DFT results

tetragonal CaMnSiS4 (I-4) was studied in r²SCAN, where its largest site-resolved magnetic moment equals 4.18 Bohr magnetons, its volume magnetization μ_0M equals 0.00 T and its E(lowest non-FM order) − E(FM) equals -25.9 meV per magnetic atom.

hexagonal V9CN8 (P-6m2) was studied in r²SCAN, where its mean atomic volume equals 8.6 Å³ per atom.

In5AsP4 (I-4) was studied in G0W0 with spin-orbit coupling, where its calculated band gap E_g equals 1.19 eV.

Within r²SCAN, monoclinic Y5Ru2O12 (C2/m) is found to have a calculated band gap E_g of 1.26 eV.

tetragonal AlIr2O6 (P4_2/mnm) was studied in r²SCAN, where its shear elastic modulus equals 125 GPa and its Young's modulus (Y) equals 325 GPa.

Within r²SCAN, trigonal BaSrSi4 (P-3m1) is found to have a K_0 of 57 GPa.

orthorhombic MgMnS2 (Pmn2_1) was studied in r2SCAN+rVV10, with HSE06's ε∞, where its total (electronic + ionic) dielectric constant equals 6.9.

In3Se2S2 (C2/m) was studied in r²SCAN, where its E_f equals -0.67 eV per atom.

CoTe (P4/nmm) was studied in r²SCAN, where its density equals 6.72 g/cm³, its signed distance to the hull of all other phases (positive above) equals 118 meV/atom, its cohesive energy (E_coh) equals 3.51 eV per atom and its D(E_F) equals 0.73 per eV per atom. As measured, CoTe (B8, P63/mmc) has a density of 8.77 g/cm³.

Within GGA-PBEsol, an orthorhombic BaCu4Te2(111) slab (Cmmm) is found to have a workfunction of 3.39 eV.

monoclinic Y3CS (C2/m) (spin-orbit: if heavy) was studied in isotropic Eliashberg theory in r2SCAN, where its r2SCAN superconducting transition temperature from isotropic Eliashberg theory including any spin-orbit correction equals 0.0 K.

Within r2SCAN+rVV10, orthorhombic RuTe2 is found to have a calculated smallest direct band-gap energy E_g,dir of 1.26 eV.